First-principles data

formula; space group; case; method; remark; energy difference ΔE with respect to the P6̄m2 arrangement having 38% dissimilar-atom pairs [meV per atom]
K₃Cl₂Br; P6̄m2, hexagonal; P6̄m2 atomic arrangement with 25% mixed pairs; DFT (LDA); doubtful: it includes the strain energy of another functional's geometry; -2.012